Simulation summary

compound & space group & theory & electron effective mass [m_e] \\
\hline
C15H12N2OS & P-1 & r2SCAN+rVV10 & 10.00 \\